## MnRhRuO6 in P42nm
r²SCAN results
enthalpy of formation: -1.39 eV per atom

## orthorhombic KNaO in Fddd, no. 70
r2SCANh results
enthalpy of formation: -1.19 eV per atom

## tetragonal Cs$_3$As in I4/m, no. 87
r2SCAN+rVV10 results
enthalpy of formation: -0.41 eV per atom

## tetragonal Ac$_2$Fe$_2$O$_3$Se$_2$ in I4/mmm, no. 139
r²SCAN results
enthalpy of formation: -2.26 eV per atom